Calculated properties

Within r2SCAN meta-GGA, Zn substituting for Si (ZnSi) (next to 4 Ge, 4 Mo, 1 Si and 1 W) in tetragonal WMoGeSi3 (space group P4mm) (under +2% of biaxial strain in the (001) plane, 16.7% Zn) is found to have a DOS near E_F (about ±0.4 eV) of 0.354 states/eV per atom.

Within DFT (PBEsol), Fe substituting for Cu (FeCu) in S-phase MgCuAl2 (1 in 8) is found to have a DOS near E_F (about ±0.4 eV) of 0.362 states/eV per atom.

Si substituting for Al (SiAl) in antiperovskite Ti3AlC (1 in 8) was studied in DFT (PBEsol), where its DOS near E_F (about ±0.4 eV) equals 0.664 states/eV per atom.

Within DFT-LDA, neutral antisite Ti on the Y sublattice (TiY) (next to 1 Ge, 4 Si and 4 Ti) in tetragonal Y2Ti2GeSi (space group P4mm) (24-atom cell) is found to have a DOS near E_F (about ±0.4 eV) of 1.016 states/eV per atom.

TiW2B6 (space group R-3m) was studied in r2SCAN+SOC, where its DOS near E_F (about ±0.4 eV) equals 0.365 states/eV per atom.

Within DFT (PBEsol), A15 Cr3Si is found to have a DOS near E_F (about ±0.4 eV) of 0.679 states/eV per atom.

Fe substituting for Cr (FeCr) in rutile CrO2 (space group P42/mnm) (12.5% Fe) was studied in RPBE, where its DOS near E_F (about ±0.4 eV) equals 0.411 states/eV per atom, its spin polarisation of the electronic states near the Fermi level equals 43.92 %, its net spin magnetisation per cell equals 16.08 μB and its maximum local spin moment equals 2.086 μB.

bcc In was studied in DFT (PBE) (remark: doubtful), where its DOS near E_F (about ±0.4 eV) equals 0.511 states/eV per atom.

Within DFT (PBEsol), neutral antisite Si on the Co sublattice (SiCo) (6-fold site) in cubic Zr4Co7Si6 (space group Im-3m) (34-atom cell) is found to have a DOS near E_F (about ±0.4 eV) of 0.640 states/eV per atom.

Within r2SCAN meta-GGA, trigonal NbWSe3Te (space group P3m1) (remark: doubtful) is found to have a DOS near E_F (about ±0.4 eV) of 0.425 states/eV per atom.

Within DFT-LDA, AlB2-type VB2 is found to have a DOS near E_F (about ±0.4 eV) of 0.386 states/eV per atom.

Within WC, trigonal Si4C3Sn (space group P3m1) is found to have a DOS near E_F (about ±0.4 eV) of 0.135 states/eV per atom.